Computed values

Task: estimate the r2SCAN result for tetragonal Nb2ZnIn (#139).
Answer: reflectance dip wavelength 480 nm and dip reflectivity R_dip 48 %

Q: What does r2SCAN give for tetragonal ScRhPtIn (#119)?
A: The reflectance dip wavelength is 410 nm and the dip reflectivity R_dip is 41 %.

Q: What does r2SCAN give for Sc3Ni4Zn (R-3m)?
A: The reflectance dip wavelength is 470 nm and the dip reflectivity R_dip is 39 %.

Q: What does r2SCAN give for orthorhombic MnCu5 (#65)?
A: The reflectance dip wavelength is 520 nm and the dip reflectivity R_dip is 51 %.

Q: What does r2SCAN give for orthorhombic ZrRh (#63)?
A: The reflectance dip wavelength is 440 nm and the dip reflectivity R_dip is 43 %.

Q: What does r2SCAN give for hcp Tc (P63/mmc)?
A: The reflectance dip wavelength is 400 nm and the dip reflectivity R_dip is 61 %.

Q: What does r2SCAN give for tetragonal Rh2IrAl (#139)?
A: The reflectance dip wavelength is 460 nm and the dip reflectivity R_dip is 59 %.

Task: estimate the r2SCAN result for CoZn3 (P63/mmc).
Answer: reflectance dip wavelength 450 nm and dip reflectivity R_dip 46 %

Task: estimate the r2SCAN result for tetragonal MgTiCo2 (#123).
Answer: reflectance dip wavelength 400 nm and dip reflectivity R_dip 48 %

Task: estimate the r2SCAN result for hexagonal TiTa2AlC2 (#194).
Answer: reflectance dip wavelength 440 nm and dip reflectivity R_dip 45 %

Task: estimate the r2SCAN result for rhombohedral La4ZnAl2 (#166).
Answer: reflectance dip wavelength 530 nm and dip reflectivity R_dip 53 %

Q: What does r2SCAN give for monoclinic ScMg3Ag (#12)?
A: The reflectance dip wavelength is 460 nm and the dip reflectivity R_dip is 59 %.

Task: estimate the r2SCAN result for tetragonal LaB2C2 (#140).
Answer: reflectance dip wavelength 530 nm and dip reflectivity R_dip 25 %

Q: What does r2SCAN give for hexagonal YZnIn (#186)?
A: The reflectance dip wavelength is 410 nm and the dip reflectivity R_dip is 46 %.

Task: estimate the r2SCAN result for ZrRuPdGa (I-4m2).
Answer: reflectance dip wavelength 490 nm and dip reflectivity R_dip 48 %

Task: estimate the r2SCAN result for orthorhombic Zr5Ru6Zn (#71).
Answer: reflectance dip wavelength 520 nm and dip reflectivity R_dip 48 %